First-principles data

HSE06-D3(BJ)//r²SCAN+rVV10 run on bare GaAs(111)B-(2×2), neutral Si atom on Ga's site, lateral cell area of 1.66 nm² (remark: r2SCAN+rVV10 missed its lab check; its electronic state is in doubt) finished: segregation energy from the sixth atomic layer to the second atomic layer (negative if favourable) = -0.50 eV